Within SevenNet-0 (machine-learned potential), Eu₄SSe₂Te (Cmmm) (remark: without LO-TO splitting) is found to have a maximum zone-center phonon frequency (no LO-TO splitting) of 174 cm⁻¹.
Cd2HgZn3Te6 (P3m1) was studied in r2SCAN meta-GGA (remark: without LO-TO splitting), where its maximum zone-center phonon frequency (no LO-TO splitting) equals 191 cm⁻¹.